DFT results

Experiment gives AlN (P63mc) a longitudinal speed of sound of 10.45 km/s (ceramic, sintered, 1-2% porosity, typical value) and a transverse speed of sound of 6280 m/s (ceramic). Experiment gives AlN (hexagonal, P63mc) a Debye temperature of 950 K (from elastic constants, from polycrystalline elastic constants). According to r2SCAN, aluminum nitride in R3m has a speed of sound (longitudinal, polycrystalline) of 10.94 km s⁻¹, a transverse sound velocity v_t of the polycrystalline aggregate of 6.405 km s⁻¹ and a θ_D from the mean sound velocity of 968.5 K. At the PET-OMAD-S (machine-learned potential) level, Nb3Cu in Pm-3n shows a speed of sound (longitudinal, polycrystalline) of 4.916 km s⁻¹, a transverse sound velocity v_t of the polycrystalline aggregate of 2.260 km s⁻¹ and a θ_D from the mean sound velocity of 299.8 K. At the PET-OMat-S (machine-learned potential) level, NiAuIn in F-43m shows a speed of sound (longitudinal, polycrystalline) of 3.398 km s⁻¹, a transverse sound velocity v_t of the polycrystalline aggregate of 1.349 km s⁻¹ and a θ_D from the mean sound velocity of 171.5 K. At the r2SCAN level, LaMoO4 in C2/c shows a speed of sound (longitudinal, polycrystalline) of 5.715 km s⁻¹, a transverse sound velocity v_t of the polycrystalline aggregate of 2.952 km s⁻¹ and a θ_D from the mean sound velocity of 410.7 K. According to PBEsol, NiSbO2 in C222_1 has a speed of sound (longitudinal, polycrystalline) of 4.460 km s⁻¹, a transverse sound velocity v_t of the polycrystalline aggregate of 2.300 km s⁻¹ and a θ_D from the mean sound velocity of 323.6 K. According to MACE-MPA-0 (machine-learned potential), InGaAlSb3 in Cm has a speed of sound (longitudinal, polycrystalline) of 3.905 km s⁻¹, a transverse sound velocity v_t of the polycrystalline aggregate of 2.108 km s⁻¹ and a θ_D from the mean sound velocity of 221.1 K. At the PBEsol level, Ba2Mg2SeS3 in Pmm2 shows a speed of sound (longitudinal, polycrystalline) of 4.575 km s⁻¹, a transverse sound velocity v_t of the polycrystalline aggregate of 2.517 km s⁻¹ and a θ_D from the mean sound velocity of 284.0 K. At the PET-OMAD-S (machine-learned potential) level, Ta3Ru in Fm-3m shows a speed of sound (longitudinal, polycrystalline) of 4.582 km s⁻¹, a transverse sound velocity v_t of the polycrystalline aggregate of 2.359 km s⁻¹ and a θ_D from the mean sound velocity of 309.7 K.